{"compound": "YAlO3", "space_group": "I4/mcm", "method": "mBJ", "hole effective mass (harmonic mean over directions) [m₀]": 2.286}
{"compound": "La2BiAlO6", "space_group": "P-6m2", "method": "GGA-PBE", "hole effective mass (harmonic mean over directions) [m₀]": 1.143}
{"compound": "ordered GaSe0.875S0.125", "space_group": "P3m1", "method": "PBE+D3(BJ)", "hole effective mass (harmonic mean over directions) [m₀]": 0.225}
{"compound": "Ba2SnTiO6", "space_group": "P4/mmm", "system": "pressurized to 4 GPa", "method": "r²SCAN", "remark": "doubtful", "hole effective mass (harmonic mean over directions) [m₀]": 1.448}
{"compound": "SnSi5C6", "space_group": "R3", "system": "+1.6% (0001) biaxial strain", "method": "GGA-PBE", "hole effective mass (harmonic mean over directions) [m₀]": 0.601}
{"compound": "ScIn2GaO6", "space_group": "R3", "method": "DFT-LDA", "remark": "doubtful", "hole effective mass (harmonic mean over directions) [m₀]": 1.998}
{"compound": "trigonal Te", "space_group": "P3221", "method": "r2SCAN+D3(BJ)", "hole effective mass (harmonic mean over directions) [m₀]": 0.123, "measured": "hole mass = 0.19 m_e (density-of-states)"}
{"compound": "In6AlP7", "space_group": "I-4m2", "system": "+4.5% (001) biaxial strain", "method": "DFT-LDA", "hole effective mass (harmonic mean over directions) [m₀]": 0.141, "strain energy [meV per atom]": 26.65, "mean in-plane stress (negative in compression) [GPa]": 3.802}
{"compound": "H4CaMgO4", "space_group": "C2/m", "method": "LDA+U", "hole effective mass (harmonic mean over directions) [m₀]": 1.206, "G_VRH [GPa]": 34.59, "Young's modulus E in the Hill approximation [GPa]": 87.07, "isotropic Poisson ratio (VRH)": 0.259}
{"compound": "BaPbHf2O6", "space_group": "Pmm2", "method": "r²SCAN", "remark": "doubtful", "hole effective mass (harmonic mean over directions) [m₀]": 1.608}
{"compound": "BaCl2", "space_group": "Pnma", "system": "-0.75% (100) biaxial strain", "method": "GGA-PBEsol", "remark": "doubtful", "hole effective mass (harmonic mean over directions) [m₀]": 1.087}
{"compound": "PbLaScO4", "space_group": "I4mm", "system": "+3% axial strain in the [001] direction", "method": "GGA-PBE", "hole effective mass (harmonic mean over directions) [m₀]": 0.773}